Computed values

Crystal, Symmetry, System, Method, Remark, E_vac − E_VBM [eV], observed
ordered Zr₀.₅Ti₀.₅O₂(010) surface, P2₁/m, 5.8 Å film, PBEsol, -, 7.5, -
BiSbSeTe₂, C2/m, "free-standing 2D crystal, 2 layers", HSE06@PBE, -, 5.0, -
ordered ZnS₀.₅Se₀.₅(112̄0) surface, P3m1, 3.9 Å film, PBEsol, -, 6.2, -
PbSiAsSb, R3m, "free-standing 2D crystal, 1 layer", rev-vdW-DF2, doubtful, 4.9, -
HfSeTe, -, "free-standing 2D crystal, under +2.4% of biaxial strain in its plane", r2SCAN, -, 5.2, -
hexagonal-diamond Ge(112̄0) surface, -, "6.0 Å film, hydrogen-capped", PBE, -, 5.0, -
ordered GaP₀.₆As₀.₄(112̄0) surface, R3m, 5.9 Å film, r2SCAN, -, 5.5, -
Bi₆Te₆SeS₂, -, free-standing 2D crystal, HSE06, -, 5.9, -
α-quartz SiO₂(0001) surface, P3₁21, 9.2 Å film, HSE06@PBE, -, 9.8, SiO2 (amorphous): ionisation energy = 9.4 eV
GaN, -, "(110) film, about 8 Å thick, with Al for the outermost Ga", LAK, -, 5.6, -
Al₆Te₂SSe₃, -, "substitutional Sb impurity at the Se site (site 2 of 2) in a sheet, 1 in 9", PBEsol, doubtful, 5.3, -
YScN₂(110) surface, P4/mmm, 9.4 Å film, PBE, -, 3.1, -
KYF₄, -, "slab model of the (112̄0) surface, about 8 Å thick (on the ordered crystal's own axes), with Na for the outermost K", HSE06@PBE, -, 9.8, -
ordered Na₀.₅Li₀.₅GaTe₂(100) surface, I4̄, 13.5 Å film, HSE06@PBE, -, 5.8, -
NaCl-type NaBr(110) surface, -, 6.4 Å film, HSE06, -, 6.7, -
CaCdBr₄, -, free-standing 2D crystal, LDA, -, 7.6, -
Janus SnSSe, -, "free-standing 2D crystal, 3 layers", PBEsol, doubtful, 6.4, -
wurtzite AlAs(112̄0) surface, P6₃mc, 8.1 Å film, HSE06, -, 6.0, AlAs (F-43m): ionisation energy = 6 eV
PbZrBr₆, P312, "free-standing 2D crystal, 2 layers", rev-vdW-DF2, -, 7.1, -
ordered PtSe₁.₇₅Te₀.₂₅, -, free-standing 2D crystal, PBEsol, doubtful, 5.0, -
ordered Hf₀.₅Zr₀.₅SnS₄, Pm, "free-standing 2D crystal, 1 layer", rev-vdW-DF2, -, 6.8, -
NaYS₂(112̄0) surface, R3̄m, 5.9 Å film, rSCAN, -, 4.8, -
SnGeSeO₃, -, free-standing 2D crystal, PBEsol, -, 6.7, -
PbGeSe₂, -, free-standing 2D crystal, PBEsol, doubtful, 4.9, -